Calculated properties

TbDy(PO4)2 [I-4m2]; r2SCAN meta-GGA; NN P–O separation: 1.54 Å; NN Dy–O separation: 2.31 Å; NN Tb–O separation: 2.32 Å
SrCaV2O6 [Pmc2_1]; r²SCAN+U; NN V–O separation: 1.85 Å; NN Ca–O separation: 2.40 Å; NN Sr–O separation: 2.51 Å
PaPuO4 [I4_1/amd]; r²SCAN+U; NN Pa–O separation: 2.31 Å; NN Pu–O separation: 2.42 Å
Cr3NiRh4 [I4/mmm]; r2SCAN meta-GGA; NN Cr–Rh separation: 2.61 Å; NN Ni–Rh separation: 2.61 Å
Pb2AcAgS4 [Cmcm]; r²SCAN+rVV10; NN Ag–S separation: 2.56 Å; NN Pb–S separation: 2.84 Å; NN Ac–S separation: 2.99 Å
Mg3MoPd12 [P4/mmm]; r2SCAN meta-GGA; NN Mo–Pd separation: 2.72 Å; Pd–Pd nearest-neighbor distance: 2.72 Å; NN Mg–Pd separation: 2.76 Å
Zr2CoCu [Amm2]; r2SCAN meta-GGA; NN Co–Cu separation: 2.65 Å; NN Zr–Co separation: 2.71 Å; NN Zr–Cu separation: 2.71 Å
C8H6N2O3 [P21/c]; r²SCAN+rVV10; NN H–O separation: 0.97 Å; NN H–N separation: 1.03 Å; NN C–H separation: 1.08 Å; NN C–O separation: 1.24 Å; NN C–N separation: 1.29 Å; C–C nearest-neighbor distance: 1.38 Å
TaNSe [R-3m]; r²SCAN+rVV10; NN Ta–N separation: 2.08 Å; NN Ta–Se separation: 2.67 Å
CaAlPO [Pmc2_1]; r2SCAN meta-GGA; NN Al–O separation: 1.81 Å; NN Al–P separation: 2.35 Å; NN Ca–O separation: 2.37 Å
KNaCa2Bi2 [P4mm]; r²SCAN+rVV10; NN Ca–Bi separation: 3.17 Å; NN Na–Bi separation: 3.24 Å; NN K–Bi separation: 3.41 Å
Hf4InGaP2 [P-6m2]; r2SCAN meta-GGA; NN Hf–P separation: 2.52 Å; NN Hf–Ga separation: 2.86 Å; NN Hf–In separation: 3.08 Å
HfCu4ZnAl2 [R-3m]; r2SCAN meta-GGA; NN Cu–Zn separation: 2.44 Å; NN Cu–Al separation: 2.47 Å; NN Hf–Cu separation: 2.72 Å
Ni9ZnSn2 [P4/mmm]; r2SCAN meta-GGA; Ni–Ni nearest-neighbor distance: 2.48 Å; NN Ni–Zn separation: 2.48 Å; NN Ni–Sn separation: 2.59 Å
BaPd2Zn9 [I41/amd]; r2SCAN meta-GGA; NN Pd–Zn separation: 2.59 Å; NN Ba–Zn separation: 3.41 Å
Li2BaTiSe4 [I-42m]; r²SCAN+rVV10; NN Ti–Se separation: 2.39 Å; NN Li–Se separation: 2.64 Å; NN Ba–Se separation: 3.31 Å
In5GaI6 [C2/m]; r²SCAN+rVV10; NN Ga–I separation: 3.28 Å; NN In–I separation: 3.39 Å
SrMnBr4 [Cccm]; r²SCAN+U+rVV10; NN Mn–Br separation: 2.70 Å; NN Sr–Br separation: 3.00 Å
Na2MgZrTe4 [P2/m]; r²SCAN+rVV10; NN Zr–Te separation: 2.92 Å; NN Mg–Te separation: 2.94 Å; NN Na–Te separation: 3.14 Å
NiPd5Se8 [F-43m]; r2SCAN meta-GGA; NN Ni–Se separation: 2.34 Å; NN Pd–Se separation: 2.44 Å
Mn2FeIr9 [P4/mmm]; r2SCAN meta-GGA; NN Fe–Ir separation: 2.69 Å; Ir–Ir nearest-neighbor distance: 2.69 Å; NN Mn–Ir separation: 2.70 Å
Ti3PtC [Imma]; r2SCAN meta-GGA; NN Ti–C separation: 2.11 Å; NN Ti–Pt separation: 2.51 Å
Ba2La3Cu2CmO10 [Amm2]; r2SCAN meta-GGA; NN Cu–O separation: 1.93 Å; nearest-neighbour distance d(Cm–O): 2.31 Å; NN La–O separation: 2.37 Å; NN Ba–O separation: 2.92 Å
La2MnPd3Ge4 [P-4m2]; r2SCAN meta-GGA; NN Pd–Ge separation: 2.52 Å; NN Mn–Ge separation: 2.59 Å; NN La–Ge separation: 3.31 Å